Crystal, Case, Functional, Remark, "Binding energy of occupied level 43, counted from the highest, with levels of like energy grouped [eV]"
gaseous CoCp(CO)(py), name: carbonyl(cyclopentadienyl)(pyridine)cobalt, G0W0@ωB97X-D3(BJ)//ωB97X-D3(BJ), not checked against measurements; a ground state's spin is unsure, 33.8